Calculated properties

1. AmMoO4Br (P-1): r²SCAN volume 18.7 Å³/atom
2. NbFeCoIr (Pmmm): r²SCAN bulk modulus 220 GPa
3. RbPbBiBr6 (P-31c, #163): HSE theoretical band gap 3.85 eV
4. CeAuBr6 (C2/m, #12): r²SCAN+rVV10 mean spins with what they induce (Au) 1 μB
5. BaSr5Zn6 (Cmmm, #65): r²SCAN field gradient Vzz (Ba) 0.82 ×10²¹ V/m², field gradient's asymmetry (Ba) 0.76, quadrupole coupling size (Ba) 4.66 MHz, highest NQR line (Ba) 2.55 MHz
6. Na3Cd2HfO6 (C2/m, #12): r²SCAN site moments (Cd) 0.05 μB
7. BaLaRh2N2 (P-4m2, #115): r²SCAN mean interband ε2 from 800 to 2500 nm 12
8. Sr2Zr3O8 (C2/m, #12): r²SCAN mean Bader basin volume (Sr) 18.2 Å³, mean Bader basin volume (Zr) 10.3 Å³, mean Bader basin volume (O) 16.6 Å³
9. Mg3Pd4Sn (I4/mmm, #139): r²SCAN plasma frequency 6.81 eV, rms Fermi velocity 8.94 ×10⁵ m/s, resistivity times mean free path 9.72 ×10⁻¹⁶ Ω m², lowest plasma frequency 6.79 eV, highest plasma frequency 6.85 eV, resistivity times mean free path along best axis 9.55 ×10⁻¹⁶ Ω m²
10. Co3Ni12Pt (P4/mmm, #123): r²SCAN mean Bader basin volume (Co) 10.4 Å³, mean Bader basin volume (Ni) 10.6 Å³, mean Bader basin volume (Pt) 16.5 Å³
11. Cs3BaGe2Br9 (P-3m1): r²SCAN+rVV10 shifted to the HSE06 gap refractive index at long wavelengths 2.03, electronic permittivity 4.12, refractive index at 589 nm 2.17, birefringence at long wavelengths 0.005, birefringence at 589 nm 0.015, Abbe number 8.0
12. BaMgSn6 (P4/mmm, #123): r²SCAN quadrupole coupling size (Mg) 0.385 MHz, highest NQR line (Mg) 0.116 MHz